DFT results

LaSeCl (space group F-43m) by evGW@r2SCAN (remark: doubtful: the result may have an error that comes from the set-up or the analysis) => strong optical absorption onset E_onset at 10 μm⁻¹ 6.389 eV, power reflection coefficient at 589 nm 12.17 %, n at 589 nm 2.071, n at 193 nm 3.494, 193 nm extinction coefficient 0.198